Simulation summary

| compound | symmetry | case | measured | method | remark | E<sub>surf</sub> [J/m²] |
|---|---|---|---|---|---|---|
| ordered PtGe<sub>0.5</sub>Si<sub>0.5</sub>(1 0 0) slab | No. 51 | film 4.9 angstroms in thickness | - | PBE | doubtful: it includes the strain energy of another functional's geometry | 0.56 |
| PtCu(1 0 0) slab | No. 12 | film 10.6 angstroms in thickness | - | r²SCAN | - | 2.00 |
| PdNiIn3 | P3m1 | (11-20) surface, 4.4 Å film | - | PBE | doubtful: it includes the strain energy of another functional's geometry | 0.87 |
| ordered W<sub>0.5</sub>Mo<sub>0.5</sub>Si<sub>2</sub>(0 1 0) slab | No. 65 | film 11.7 angstroms in thickness | - | vdW-DF-cx | doubtful: it includes the strain energy of another functional's geometry | 2.88 |
| HgZnSe2 | P3m1 | (11-20) surface, 4.1 Å film | - | PBEsol | - | 0.19 |
| MnFe6 | C2/m | (100) surface, 4.4 Å film | - | PBEsol | - | 3.10 |
| MoRu | P-6m2 | (11-20) surface, 6.8 Å film | - | PBEsol | - | 3.05 |
| zinc-blende NbN(1 1 0) slab | - | film 6.7 angstroms in thickness | - | LDA | doubtful: it includes the strain energy of another functional's geometry | 1.22 |
| Cd<sub>2</sub>ZnS<sub>2</sub>Se(11-20) slab | No. 156 | film 8.3 angstroms in thickness | - | AM05 | - | 0.40 |
| TaNbC2 | P4/mmm | (110) surface, 4.4 Å film | - | PW91 | doubtful: it includes the strain energy of another functional's geometry | 1.71 |
| rock-salt MgO(1 1 0) slab | - | film 9.0 angstroms in thickness | MgO (Fm-3m): surface energy = 1.2 J/m² (298 K) | PBEsol | doubtful: it includes the strain energy of another functional's geometry | 2.30 |
| wurtzite ZnSe(10-10) slab | - | film 6.9 angstroms in thickness | ZnSe (F-43m): surface energy = 0.6 J/m² ((110) face, fracture energy, fracture experiments) | LDA | doubtful: it includes the strain energy of another functional's geometry | 0.46 |
| Cu3Au-type HfRh<sub>3</sub>(1 1 1) slab | - | film 11.2 angstroms in thickness | - | PBEsol | - | 2.45 |
| ordered Ga<sub>0.5</sub>Al<sub>0.5</sub>N(0 1 0) slab | No. 8 | film 6.3 angstroms in thickness | - | PBE+D3 | doubtful: it includes the strain energy of another functional's geometry | 2.33 |
| MoSi2-type Au<sub>2</sub>Al(0 0 1) slab | No. 139 | film 4.4 angstroms in thickness | - | vdW-DF-cx | - | 1.63 |
| ordered Sc<sub>0.8</sub>Al<sub>0.2</sub>N(1 1 0) slab | No. 139 | film 6.6 angstroms in thickness | - | PBEsol | - | 1.24 |